Calculated properties

Hf(NEtMe)4 adsorbed on amorphous Al2O3 with 7.2 F per nm², undissociated, 0.45 molecules/nm²
functional: ωB97M-V//r2SCAN+rVV10
remark: not checked against measurements; one small patch, and a learned potential made the glass; the surface is metastable, as it has a lower form; a bond of the surface opens
adsorption energy (negative if bound): -2.98 eV

third transition state in the aqueous cleavage of the Si-O bond of Si(OH)3-OAs(OH)2 (a cluster model of arsenic-doped oxide) by H3PO4, 3 further explicit waters, etchant at 1 mol/L, associative path; at this point: Si-O breaks
functional: ωB97M-V/SMD//B3LYP-D4
Wiberg bond order (WBO) of the silicon–oxygen bond to the leaving group: 0.25
IAO charge on the central Si atom: 1.90 e
charge of the departing O atom in the intrinsic atomic orbital basis: -0.79 e

SiO2 layer on the (111) surface of silicon, Si atom (bonded to 1 H at 1.53 Å, 1 O at 1.72 Å and 3 Si at 2.33 to 2.50 Å; bonded to the added H; 0.4 Å into the Si from the interface) at interstitial H (charge -1; 0.5 Å into the amorphous SiO2 from the interface) in a stack
functional: r2SCAN ΔSCF on HSE06 geometries
remark: atoms' shifts narrowly missed their lab check; one small model of the interface; the frozen core made Si's shifts 12% too large in test molecules
Si 2p binding energy shift with respect to the average in the interior of defect-free silicon: 0.04 eV

amorphous In-Ga-Zn oxide (In:Ga:Zn = 2:3:1), O atom (bonded to 2 Ga and 1 Zn; 2.68 Å from the defect) at an O vacancy (charge +2; the missing O was bonded to 1 In and 2 Ga; nearest metals Ga at 2.2 Å, In at 2.3 Å, Ga at 2.4 Å, Ga at 3.4 Å and Zn at 3.5 Å)
functional: DFT (r2SCAN)
remark: such values missed their lab check; a learned potential made the glass
¹⁷O NMR quadrupolar coupling parameter C_Q: 4.81 MHz
EFG asymmetry parameter η: 0.60

amorphous mixed oxide of indium, gallium and zinc in the atomic proportions 5:1:6, O atom (of a hydroxyl; neighbours Zn at 2.10 Å (which has 4 O), In at 2.25 Å (6 O), In at 2.32 Å (6 O); H at 0.973 Å; 0.97 Å from the defect) at interstitial H (charge +1; as a hydroxyl; nearest metals Zn at 2.3 Å, Zn at 2.5 Å, In at 2.5 Å, In at 2.7 Å and In at 2.9 Å)
functional: r2SCAN with a full core hole
remark: such values missed their lab check; a learned potential made the glass
ΔE_onset (O K-edge XAS, relative to the same atom without the defect): 1.87 eV
E_centroid(with defect) − E_centroid(without defect) for the same atom's O K-edge absorption: 0.90 eV

single Ru adatom on the Mo(110) surface alloy with 25 at.% Al in the outermost layer
functional: r2SCAN+rVV10
remark: not checked against measurements; the added element's arrangement is assumed
minimum activation energy for surface diffusion by hopping: 0.952 eV

amorphous form of InGaZnO4, O atom (bonded to 1 In and 2 Ga; 3.90 Å from the defect) at interstitial H (charge +1; as a hydroxyl; nearest metals Ga at 2.4 Å, Zn at 2.5 Å, Zn at 2.7 Å, Zn at 2.8 Å and Ga at 3.0 Å)
functional: DFT (r2SCAN)
remark: such values missed their lab check; a learned potential made the glass
¹⁷O NMR quadrupolar coupling parameter C_Q: 5.63 MHz
EFG asymmetry parameter η: 0.34

a free-standing (011) film of 8 cation layers cut from polar orthorhombic (Pca21) HfO2, polar axis c, with 1 × (O replaced by 2 Cl) on each face per 37 Å² cell
functional: r2SCAN+rVV10
remark: not checked against measurements; it may have no barrier to the lower form; only metastable
mean metal–ligand bond distance ⟨d⟩ in metal layer 7 numbered from the positive polar face: 2.156 Å
mean metal–ligand bond distance ⟨d⟩ in metal layer 8 numbered from the positive polar face: 2.155 Å

amorphous form of Ga2O3, O atom (bonded to 3 Ga; 3.27 Å from the defect) at interstitial H (charge -1; as a hydroxyl; nearest metals Ga at 2.3 Å, Ga at 2.5 Å, Ga at 2.6 Å, Ga at 2.9 Å and Ga at 3.2 Å)
functional: HSE06 on r2SCAN geometries
remark: such values missed their lab check; a learned potential made the glass; metals trap two of the electrons, and in HSE06 such forms are almost never as stable as charge +1; includes a lasting rearrangement of the glass
¹⁷O NMR quadrupolar coupling parameter C_Q: 6.03 MHz

c-[C(C(CH2)2)CHCHC(CH3)CHCH]* → c-[C(C(CH2)2)CCHC(CH3)CHCH]* + H* on Ru(10-15)
functional: harmonic transition-state theory on r2SCAN+rVV10//rev-vdW-DF2
remark: the same calculation in rev-vdW-DF2 missed its lab check on barriers
log10 of the forward rate constant in s⁻¹ at 200 °C: 8.1
log10 of the forward rate constant in s⁻¹ at 300 °C: 8.8
log10 of the forward rate constant in s⁻¹ at 400 °C: 9.4
log10 of the reverse reaction rate per site in s⁻¹ at unit coverages and 300 °C: 5.6

otherwise clean GaN(10-10), reaction CH3* + H* → CH4(g) (recombinative desorption) at two bonded surface atoms (Sc-CH3 and N-H), 1.32 nm² cell
functional: r2SCAN+rVV10
net charge of the reacting Sc atom from Bader analysis of the transition state: 1.91 e
net charge of the reacting N atom from Bader analysis of the transition state: -1.60 e
net charge of the reacting H atom from Bader analysis of the transition state: 0.34 e
net charge of the reacting C atom from Bader analysis of the transition state: -0.45 e

reaction of HO2⁻ with Si(OH)F-Si in aqueous solution (Si-Si bond oxidation, (100)-like edge of a Si10 cage cluster capped with H), 3 additional explicit water molecules, 1 M etchant, stepwise oxidation
functional: ωB97M-V/SMD//B3LYP-D4
remark: this method missed its lab check
free energy of the pre-reaction complex with respect to the isolated reactants at 25 °C: -22.5 kJ/mol
Gibbs free energy of the intermediate (adduct) relative to the separated reactants at 25 °C: -32.2 kJ/mol
free energy of the second transition state (Si–O bond forming, Si–Si and O–O bonds breaking, hydrogen transfer) with respect to the isolated reactants at 25 °C: -9.6 kJ/mol
G_rel of the product complex (25 °C, reference: infinitely separated reactants): -541.6 kJ/mol

the reaction WOCl4* + Si* → WOCl3* + SiCl* on W(110)
functional: optB88-vdW//rev-vdW-DF2
remark: the same calculation in rev-vdW-DF2 missed its lab check; the barrier may be far too high, as the path may not begin at the reactant's lowest pose
activation barrier from reactants adsorbed at infinite separation: 0.78 eV

diamond cubic elemental silicon, interstitial Cu atom (Cu(i)), net charge +1 per defect, number density 1 x 10^20/cm^3, scattering by free charge carriers excluded
functional: PBEsol (partly with r2SCAN force constants) + T-matrix and Boltzmann transport
remark: the same calculation in r2SCAN missed its lab check on dopants that give free carriers
average rate of phonon scattering by defects at 1 THz: 0.43 ns⁻¹
average rate of phonon scattering by defects at 1.5 THz: 13 ns⁻¹
average rate of phonon scattering by defects at 2 THz: 330 ns⁻¹
average rate of phonon scattering by defects at 3 THz: 34 ns⁻¹
average rate of phonon scattering by defects at 4 THz: 57 ns⁻¹
average rate of phonon scattering by defects at 6 THz: 81 ns⁻¹

gas-phase dissociation W(CF3)F5⁺ (rearranged) → WF5 + CF3⁺
functional: ωB97M-V//ωB97X-D3(BJ)
remark: not checked against measurements
dissociation energy (T = 0 K): 1.47 eV

Ag_4 cluster on the clean GaAs(110) surface, before reaction with the surface
functional: r2SCAN+rVV10
remark: this method missed its lab check; the flat form isn't level
energy of the heaped or upright form less the flat-lying form: 1.19 eV

cubic Al-Lu compound Al3Lu (#221), Al self-interstitial (Al(i)), lowest-energy non-dumbbell interstitial found, in an open site
functional: RPBE + dilute-defect thermodynamics with r2SCAN vibrations
remark: not checked against measurements
base-10 logarithm of the equilibrium number of defects per lattice site at 400 °C in the stoichiometric compound: -9.8
log₁₀ of the thermal-equilibrium defect concentration per lattice site at 400 °C for an 0.2 at.% Al excess: -8.0
log₁₀ of the thermal-equilibrium defect concentration per lattice site at 400 °C for an 0.2 at.% Lu excess: -12.1

gaseous AlCl2(StBu), name: (tert-butanethiolato)dichloroaluminium
functional: ωB97X-D3(BJ)
Hirshfeld partial charge on aluminum: 0.48 e
q_Hirshfeld per Cl atom: -0.19 e
Hirshfeld charge on the tert-butanethiolato ligand: -0.09 e

the gas-phase reaction BCl2(NHMe) → BHCl2 + HN=CH2
functional: CCSD(T)//PBE0-D3(BJ)
remark: not checked against measurements
one-step activation enthalpy at 298 K: 276.7 kJ/mol

gas-phase I-loss channel [TiClI]⁺ → [TiCl]⁺ + I
functional: ωB97M-V//ωB97X-D3(BJ)
remark: not checked against measurements
dissociation energy (T = 0 K): 2.35 eV

antipolar orthorhombic (Pbca) HfO2 with Zr on 75% of the cation sites, with the dopants filling adjacent cation planes in turn, normal to the polar phase's b axis, stress-free, Zr24Hf8O64 cell
functional: DFT (r2SCAN)
calculated bandgap (counting any defect levels): 4.4 eV

cubic yttrium(III) oxide (#206), Cl atom occupying an O lattice site (Cl(O)), charge +1, atom: Y with 5 O at 2.16 to 2.29 Å and 1 Cl at 2.76 Å, 2.8 Å from the defect
functional: DFT (r2SCAN)
ground-state Bader charge of Y: 2.19 e
change in Y Bader charge relative to the perfect crystal: -0.01 e

a free-standing (-111) film of 6 cation layers cut from monoclinic (P21/c) HfO2, bare, doped with 2 Sc for Hf and 1 O vacancy per 44 Å² cell, dopants in the outermost cation layer
functional: r2SCAN+rVV10
remark: not checked against measurements
solution energy (taking up bixbyite Sc2O3 and giving off monoclinic HfO2): 0.024 eV per Sc
change in E_vac(dopant side) − E_vac(far side) due to doping: -0.84 eV

Ba-substituted polar orthorhombic HfO2 with Ba on 3.12% of cation sites and 1.56% of the O sites vacant to compensate it, coherent with the (001) plane of the polar phase at +3% biaxial strain, in its own most stable orientation, one SQS supercell (Hf31BaO63)
functional: r2SCAN+rVV10
V/N_cation: 34.57 Å3
mean in-plane stress (tensile positive): 7.6 GPa